Simulation summary

At the DFT-r2SCAN level, K4Ba2SnP4 in Cc shows a r2SCAN gap without the coupling of 1.13 eV. At the DFT-r2SCAN level, Ba2As6O11 in P1 shows a r2SCAN gap without the coupling of 3.69 eV. At the DFT-r2SCAN level, monoclinic WO3 in P21/c shows a r2SCAN gap without the coupling of 2.04 eV. As measured, it has a band gap of 2.8 eV (approximate). At the DFT-r2SCAN level, Na4Li2SnO5 in I4mm shows a r2SCAN gap without the coupling of 2.97 eV. According to DFT-r2SCAN, NbVIr2Ge2 in Pm has a r2SCAN gap without the coupling of 0.53 eV. At the DFT-r2SCAN level, SrGaAlTe4 in P4/nbm shows a r2SCAN gap without the coupling of 1.22 eV. At the DFT-r2SCAN level, ordered BeTe0.5S0.5 in I-42d shows a r2SCAN gap without the coupling of 2.62 eV. At the DFT-r2SCAN level, PbHF3 in P21/m shows a r2SCAN gap without the coupling of 4.98 eV. According to DFT-r2SCAN, Rb3NbPo4 in I-43m has a r2SCAN gap without the coupling of 1.09 eV. According to DFT-r2SCAN, CaH2Cl6 in C2/c has a r2SCAN gap without the coupling of 3.42 eV. According to DFT-r2SCAN, K4Ru2OF10 in I4/mmm has a r2SCAN gap without the coupling of 0.81 eV. According to DFT-r2SCAN, Na2BeSiS4 in I-4 has a r2SCAN gap without the coupling of 4.28 eV.